Calculations on Ca₄LaY₃Te₈ in R3̄m with PBEsol yield a density of states within about 0.4 eV of the Fermi level of 0.427 states/eV per atom.
Calculations on the (0001) surface of Fe9PtPd2 in P-3m1 (12.7 Å film) with r2SCAN yield a magnetic moment of 2.26 μB/atom.